- clinopyroxene NaCrGe₂O₆: r2SCAN+U Λ50 (r2SCAN+U phonon BTE, 300 K) 20.1 nm, Γ_4ph/Γ_total of heat-carrying phonons at 300 K (r2SCAN+U, BTE) 16.0 %
- wurtzite MgSe [No. 186], temperature: 300, grain: 20, mass of: Mg, mass: 65.4: Boltzmann equation in r2SCAN, with Mg's mass set to 65.4 κl,avg (300 K, BTE, r2SCAN, mass of one element modified) 17.15 W m⁻¹ K⁻¹, largest principal value of the r2SCAN BTE lattice thermal conductivity tensor at 300 K with the mass of one element artificially altered 17.51 W m⁻¹ K⁻¹, lattice thermal conductivity along the least conductive direction at 300 K (BTE, r2SCAN, one element's atomic mass modified) 16.97 W m⁻¹ K⁻¹, κL,max/κL,min at 300 K (r²SCAN, BTE, mass of one element modified) 1.03, κ_lat (avg., isotopically pure, 300 K, r2SCAN-BTE, mass of one element modified) 18.28 W m⁻¹ K⁻¹, average frequency-normalised phonon broadening at 300 K from Boltzmann transport in r2SCAN with a modified mass for one element 0.80 %
- BaSrPtZn [R3m]: r2SCAN meta-GGA volume 35 Å³ per atom
- RbBa4Sb3O [I4/mcm]: MPB, on r2SCAN with the gap of HSE06 minimum wavelength for anomalous GVD in a waveguide 1030 nm
- Mg2CdSe3 [Cmc21]: r2SCAN meta-GGA density 4.06 g/cc, decomposition energy ΔEd (compound minus competing phases) 1 meV atom⁻¹, atomization energy per atom 3.25 eV/atom
- YZr₂Sn(0 1 0) surface [No. 63]: r2SCAN meta-GGA specific surface energy 0.8 J/m^2
- Ba3Hf2O7 [I4/mmm]: r2SCAN meta-GGA BTE-calculated LTC along the a axis at 300 K using r2SCAN 5.12 W m⁻¹ K⁻¹, κph(300 K) parallel to b from the Peierls–Boltzmann equation at the r²SCAN level 5.12 W m⁻¹ K⁻¹, lattice thermal conductivity along [001] at 300 K obtained by solving the BTE with r2SCAN force constants 2.70 W m⁻¹ K⁻¹, Λ50 at 300 K (phonon BTE, r2SCAN) 17.7 nm, isotropic average of the lattice thermal conductivity tensor at 300 K without isotopic disorder (phonon Boltzmann equation, r2SCAN meta-GGA) 4.32 W m⁻¹ K⁻¹, 4-phonon to total scattering rate ratio for heat-carrying modes (phonon BTE, r2SCAN, 300 K) 14.4 %
- KInTe2 [I4/mcm]: HSE06 hybrid DFT calculated band gap 1.8 eV